{"compound": "Fe₄HfSi₃", "space_group": "P4/mmm", "method": "HSE06", "lowest q = 0 optical phonon frequency ν_opt (minus sign if imaginary) [cm^-1]": 179.9}
{"compound": "PtAu₂Cu₉", "space_group": "P3̄m1", "method": "BLYP", "cell volume per atom [Å3/atom]": 14.2}
{"compound": "ordered Si₀.₅Ge₀.₅", "space_group": "I2₁2₁2₁", "method": "LDA", "theoretical VBM–CBM gap [eV]": 0.38, "lab value": "Si0.5Ge0.5 (alloy, amorphous): optical gap 1.43 eV (film, hydrogenated a-Si,Ge:H, about 50 at.% Ge, magnetron sputtered, Tauc plot)"}
{"compound": "barium carbonate", "space_group": "Imm2", "method": "B3PW91", "theoretical smallest direct gap [eV]": 6.416}
{"compound": "Mo₄AlC₂As", "space_group": "P6̄m2", "method": "PBEsol", "remark": "without LO-TO splitting", "highest phonon wavenumber at q = 0 (without LO–TO splitting) [cm^-1]": 615}
{"compound": "Mg₄SO₃", "space_group": "Amm2", "method": "r2SCAN+D3(BJ)", "static dielectric constant": 6.5}
{"compound": "MgScHf₂N", "space_group": "P4/mmm", "method": "LDA", "electronic DOS in a window of about ±0.2 eV centered on the Fermi energy [states/eV per atom]": 0.446}
{"compound": "Nb2W3", "space_group": "R-3m", "method": "r²SCAN", "cell volume per atom [Å3/atom]": 16.6}
{"compound": "La₂PtAg₃", "space_group": "Pmm2", "method": "r2SCAN+rVV10", "electronic DOS in a window of about ±0.4 eV centered on the Fermi energy [states/eV per atom]": 0.642}
{"compound": "Pt₂Pd₃", "space_group": "I4/mmm", "method": "PBEsol", "electronic DOS in a window of about ±0.2 eV centered on the Fermi energy [states/eV per atom]": 1.897, "VRH shear modulus G [GPa]": 62.76, "E_VRH [GPa]": 173.1, "elastic modulus C11 [GPa]": 351.9, "elastic modulus C12 [GPa]": 162.8, "elastic modulus C13 [GPa]": 208.2}
{"compound": "NbNi4Ga", "space_group": "C2/m", "system": "+2% biaxial strain in the (010) plane", "method": "r²SCAN", "cell volume per atom [Å3/atom]": 12.3}
{"compound": "SrPbHf₂O₆", "space_group": "Imm2", "method": "r²SCAN", "cell volume per atom [Å3/atom]": 13.8}
{"compound": "CuAgZnSiSTe₃", "space_group": "P1", "method": "PBEsol", "theoretical VBM–CBM gap [eV]": 0.27}
{"compound": "Y₂Ni₂Cu", "space_group": "Immm", "method": "r²SCAN", "lowest q = 0 optical phonon frequency ν_opt (minus sign if imaginary) [cm^-1]": 113.2}
{"compound": "Mg₄IrPdGe₂", "space_group": "P6̄m2", "method": "MACE-MPA-0 (machine-learned potential)", "remark": "without LO-TO splitting", "highest phonon wavenumber at q = 0 (without LO–TO splitting) [cm^-1]": 314}
{"compound": "3R-copper indium oxide", "system": "under uniaxial strain of -1.5% in the [112̄0] direction", "method": "HSE06", "lowest q = 0 optical phonon frequency ν_opt (minus sign if imaginary) [cm^-1]": 125.6}
{"compound": "LaAu₂Sn₂", "space_group": "I4/mmm", "method": "HSEsol", "lowest q = 0 optical phonon frequency ν_opt (minus sign if imaginary) [cm^-1]": -37.75}
{"compound": "Al₅P₂AsSb₂", "space_group": "I4̄m2", "method": "r²SCAN", "cell volume per atom [Å3/atom]": 24.3}
{"compound": "GaBiS₂", "space_group": "P2/c", "method": "HSE06", "electronic DOS in a window of about ±0.2 eV centered on the Fermi energy [states/eV per atom]": 0.087}
{"compound": "Mo₂GaC MAX phase", "method": "PBEsol", "enthalpy of formation [eV per atom]": -0.20}
{"compound": "SrCo₃Ga₂", "space_group": "P6/mmm", "method": "PBEsol+SOC", "electronic DOS in a window of about ±0.4 eV centered on the Fermi energy [states/eV per atom]": 1.225, "maximum local spin moment [μB]": 0.817, "largest magnitude of the atomic orbital moment μL [μB]": 0.093}
{"compound": "VSTe", "space_group": "R3̄m", "method": "HSE06+D3(BJ)", "enthalpy of formation [eV per atom]": -0.86}
{"compound": "ordered AlP₀.₅As₀.₅", "space_group": "R3̄m", "method": "GFN1-xTB (tight binding)", "bulk modulus B0 [GPa]": 88}
{"compound": "indium arsenate", "space_group": "Cmcm", "method": "r²SCAN", "electron effective mass [m_0]": 0.30}
{"compound": "Fe₂Ni₃Pt", "space_group": "P4/mmm", "method": "SevenNet-l3i5 (machine-learned potential)", "lowest q = 0 optical phonon frequency ν_opt (minus sign if imaginary) [cm^-1]": 81.03}
{"compound": "HfTi₃Si₂C₆", "space_group": "P3m1", "system": "-1.5% (0001) biaxial strain", "method": "PBEsol", "remark": "without LO-TO splitting", "highest phonon wavenumber at q = 0 (without LO–TO splitting) [cm^-1]": 797}
{"compound": "Cu₃Ag", "space_group": "P6̄m2", "method": "EAM (force field)", "remark": "without LO-TO splitting", "highest phonon wavenumber at q = 0 (without LO–TO splitting) [cm^-1]": 239}
{"compound": "Hf₈CoRhZn₂", "space_group": "I4/mmm", "method": "r2SCAN+rVV10", "electronic DOS in a window of about ±0.4 eV centered on the Fermi energy [states/eV per atom]": 0.579, "spin polarization near EF [%]": -6.34, "maximum local spin moment [μB]": 1.441}
{"compound": "GeSi2", "space_group": "P3m1", "system": "-2.4% uniaxial strain along [0001]", "method": "PET-OMat-S (machine-learned potential)", "energy relative to the unstrained structure [meV atom⁻¹]": 6.147, "uniaxial tensile stress (negative in compression) [GPa]": -3.862}
{"compound": "Hf₃VP₄", "space_group": "P3m1", "system": "at the lattice parameters of Hf₃TiP₄", "method": "PBEsol", "remark": "without LO-TO splitting", "highest phonon wavenumber at q = 0 (without LO–TO splitting) [cm^-1]": 394}
{"compound": "hafnium triselenide", "space_group": "P2₁/m", "system": "ε_biax = -1.5% in the (001) plane, all other strains zero", "method": "HSE06+D3(BJ)", "remark": "doubtful: the result may have an error that comes from the set-up or the analysis", "theoretical smallest direct gap [eV]": 0.736, "average in-plane normal stress (+ tensile, − compressive) [GPa]": -2.258}
{"compound": "LiO8", "space_group": "Cm", "method": "r²SCAN", "remark": "doubtful: two programs disagree under PBEsol", "lattice constant b [angstrom]": 5.962, "mean nearest-neighbour distance [angstrom]": 1.315, "shortest O–neighbor distance in the first coordination shell [angstrom]": 1.209, "maximum distance from O to its first-shell neighbors [angstrom]": 1.236}